Q: What does PBEsol on HSE06 geometries give for the yttrium–silicon complex (Y_{Al}–Si_{Al}) in wurtzite AlN (charge 0, spin 1/2, about C1 symmetry, nucleus: Al with 4 N at 1.87 to 1.90 Å, 3.13 Å from the atom with the most spin) (remark: the isotropic part lacks core polarization)?
A: The isotropic ²⁷Al hyperfine coupling a is 42.1 MHz and the axial ²⁷Al hyperfine coupling b (A∥ = a + 2b) is 1.61 MHz.